{"formula": "Ir3Ti4 (0001)", "sg": "P63/m", "case": "thickness t = 11.0 Å", "xc": "HSE12s", "vacuum work function [eV]": 4.38}
{"formula": "As2BrClSr4", "sg": "P2/m", "xc": "HSE06 hybrid DFT", "computed energy gap [eV]": 2.08}
{"formula": "chalcopyrite silver aluminium selenide", "xc": "r2SCAN meta-GGA", "lattice parameter a [Å]": 5.999, "lattice constant c [Å]": 10.92, "lab value": "a = 5.968, c = 10.77 Å (chalcopyrite, 298 K)"}
{"formula": "Ca4MgTe5", "sg": "R-3m", "xc": "HSEsol", "computed direct gap Eg,dir [eV]": 3.134}
{"formula": "AuBi2Cs3Rb2", "sg": "R-3m", "xc": "DFT (PBEsol)", "conduction-band effective mass [m0]": 0.15}
{"formula": "Mo2S3Se", "sg": "R3m", "case": "neutral Se vacancy (site 1 of 2), relative to the pure elements, supercell of 36 atoms", "xc": "PET-MAD-S 1.6 (machine-learned potential)", "remark": "doubtful: it includes the strain energy of another functional's geometry", "E_form [eV]": 2.23}
{"formula": "LiNbO2", "sg": "P63/mmc", "case": "Sn substituting for Nb, 1 in 8", "xc": "r2SCAN meta-GGA", "lattice parameter a [Å]": 2.921, "lattice constant c [Å]": 10.49, "mean distance between the dopant and its 6 nearest neighbours [Å]": 2.242, "per-atom volume change ΔV/V0 [%]": 1.769}
{"formula": "Cl6InTiTl2", "sg": "R-3", "xc": "HSE06 hybrid DFT", "highest spin moment of any atom [Bohr magnetons]": 0.898}
{"formula": "NiRuSi2Sr2", "sg": "P-4m2", "xc": "PET-OMat-S (machine-learned potential)", "stiffness matrix element C11 [GPa]": 106.7, "stiffness matrix element C12 [GPa]": 27.06, "stiffness matrix element C13 [GPa]": -0.46, "stiffness matrix element C33 [GPa]": -8.63, "stiffness matrix element C44 [GPa]": -10.36}
{"formula": "MnS3Zr (001)", "sg": "P21/m", "case": "thickness t = 14.4 Å", "xc": "PBEsol+DMFT", "computed energy gap [eV]": 0.72}
{"formula": "AuCs3Ge4 (100)", "sg": "Pmmn", "case": "thickness t = 14.2 Å", "xc": "HSE06 hybrid DFT", "mean nearest-neighbour distance [Å]": 2.919, "slab thickness between the outermost nuclei [Å]": 13.22, "shortest nearest-neighbor distance [Å]": 2.535}
{"formula": "Ag3Au2La3", "sg": "P31m", "xc": "r2SCAN+SOC", "DOS near EF (about ±0.4 eV) [states/eV per atom]": 0.714}